Crystal  Space group  Case  Theory  Remark  Result
bare W(110)  -  reaction HfCl4 → HfCl3* + Cl* at a full inhibitor layer of diethyl sulfide (bound by Et2S → C2H5S* + C2H5*; 2.7 per nm²), 1.48 nm² cell  optB88-vdW//r²SCAN+rVV10  not checked against measurements; the top may be a constrained point on the way into the layer  apparent activation energy relative to the separated reactants 0.09 eV; shift of the transition-state energy by the inhibitor, inhibited less uninhibited surface, each at its best site 2.54 eV
titanium substituting for aluminum at the metastable Σ5 (310)[001] symmetric tilt GB in θ-CuAl2  -  substituting for Al 2.6 Å from the boundary plane, one solute atom per 0.91 nm²  DFT (r2SCAN)  not checked against measurements  ΔE_seg from a substitutional site in bulk CuAl2 (negative = attractive) -0.48 eV
near-interface Si dangling bond with three Si back-bonds at Al2O3/Si(001)  -  0.6 Å into the Si from interface 2, the lower (001) face of Si against Al2O3  hybrid DFT (HSE06)  one site in one model; shallow levels aren't counted  q(EF = E_VBM), Si 1 e; defect charge state with the Fermi level at the Si conduction band edge -1 e
bare RuAl(110)  -  C atom (bonded to O and Ru, and to 2 Ru and Al of the surface; one of 3 alike) of intact adsorbed tricarbonyl(1,3-cyclohexadiene)ruthenium, coverage 1.00 per nm²  RPBE ΔSCF on r²SCAN+rVV10 geometries  not checked against measurements  core-level C 1s binding-energy shift (relative to C bonded to O and Ru in gaseous Ru(chd)(CO)3, after adding the adsorbate-free surface's work function) -2.72 eV
tungsten interstitial in amorphous Ti42C17N41  -  relaxed from the largest voids, mean over sites  DFT (r2SCAN)  a learned potential made the glass  QTAIM charge of W at the equilibrium position 1.30 e; volume assigned to tungsten at rest by Bader partitioning of the charge density 14.9 Å3; magnetic moment of W at rest (not at a saddle point) 0.0 μ_B; dNN of W at its relaxed site 2.06 Å
amorphous InGaZnO4 (cooled at 3 K/ps)  -  O atom (bonded to 1 In, 1 Ga and 2 Zn at 1.89 to 2.08 Å), defect-free, quenched sample 5  LAK on r²SCAN geometries  such values missed their lab check; a learned potential made the glass  C_Q (e²qQ/h) of ¹⁷O 3.38 MHz
monoclinic hafnium oxide  -  substitutional boron on the hafnium site, charge 0, spin 1/2, about C1 symmetry, nucleus: O with 3 Hf at 2.11 to 2.23 Å and 1 O at 2.19 Å, with the most spin  r²SCAN on HSE06 geometries  in a test radical the isotropic part was over 25% off the all-electron value  Fermi contact hyperfine coupling a_iso of ¹⁷O -74.6 MHz; anisotropic ¹⁷O hyperfine coupling constant b (A∥ = a + 2b) -97.7 MHz
one H2 molecule on a defect-free, unsupported hexagonal SiO2 bilayer membrane  -  in its physisorption well  r²SCAN+rVV10  -  COM distance from the sheet midplane 4.19 Å; acute angle between the molecule's axis and the sheet's normal 35 degrees; net charge of the molecule from Bader analysis 0.00 e; min. r(H_mol···O_sheet) 2.90 Å; min. r(H_mol···Si_sheet) 3.59 Å; H-H bond length in the molecule 0.742 Å
Co-substituted polar orthorhombic HfO2 with Co on 6.25% of cation sites and 3.12% of the O sites vacant to compensate it  -  stress-free, one quasi-random Hf30Co2O62 cell, uniform polarization reversal through the tetragonal structure  DFT (r2SCAN)  not checked against measurements; the band's highest image may be no saddle  ferroelectric switching barrier 56.6 meV per formula unit
initially clean Cu(110) after adsorption of 1.4 Br atoms per nm²  -  reaction Br(g) → Br(surface), 0.72 nm² cell  r²SCAN+rVV10  this method missed its lab check  mean differential reaction energy over the range from zero to this coverage -3.52 eV
β-Si3N4  P63/m  S on N's site, on the N site with 3 Si neighbours at a mean 1.74 Å, net spin 1 μB at charge -2 and 0 μB at charge -3, in a metastable form at charge -3  HISS  it has rearranged away from the named sites; one charge is never the lowest (negative U); such barriers missed their lab check, and real ones can be far lower  classical thermal barrier for electron capture from the 1D configuration-coordinate model, starting charge state -2 0.04 eV; ΔEb for e⁻ capture (Marcus), initial charge state -2 0.02 eV
gaseous NI  -  name: nitrogen monoiodide  ωB97X-D3(BJ)  -  N-I internuclear distance 1.954 Å
bixbyite indium oxide  No. 206  vacancy on the indium sublattice, on the In site with 6 O neighbours at a mean 2.19 Å, net spin 2 μB at charge +1 and 1 μB at charge 0  hybrid DFT (HSE06)  the same atoms are lower as another defect  ε(+1/0) − Ev 0.83 eV; Ec − ε(+1/0) 1.77 eV
O interstitial in amorphous In-Ga-Zn-O (In:Ga:Zn = 1:3:6)  -  at a site where it rests at charge 0 as a peroxide ion, with O bonded to Ga at 1.95 Å, Zn at 2.00 Å, Zn at 2.23 Å, and O bonded to In at 2.31 Å, In at 2.36 Å  hybrid DFT (HSE06)  a learned potential made the glass; not checked against measurements, and a related check on crystals missed; a single hole may be bound too weakly; one site in one model; includes a lasting rearrangement of the glass  defect correlation energy U_eff -0.82 eV
one added water molecule (whole or as two hydroxyls) in amorphous Ga-Zn oxide (Ga:Zn = 5:1)  -  charge 0, as two hydroxyls, with O bonded to Ga at 1.93 Å, Ga at 2.10 Å, and O bonded to Ga at 1.90 Å, Ga at 1.97 Å  DFT (r2SCAN)  a learned potential made the glass  highest harmonic frequency from a partial Hessian of the defect atoms only 3288 cm-1; ⟨q_Bader⟩ of those O atoms -1.31 e
amorphous MoO3 with 4.1 OH per nm² (a model of molybdenum's native oxide)  -  reaction O-H* + Ru(dmbd)(CO)3 → O-Ru(CO)3(dmbd·H)* (Ru(dmbd)(CO)3 = tricarbonyl(2,3-dimethylbutadiene)ruthenium), 1.46 nm² cell  HSE06-D3(BJ)//r²SCAN+rVV10  not checked against measurements; a structure isn't fully relaxed; its electronic state is in doubt; one patch of a glass that a learned potential made  reaction energy from the separated reactants to the adsorbed products, with the surface annealed -1.21 eV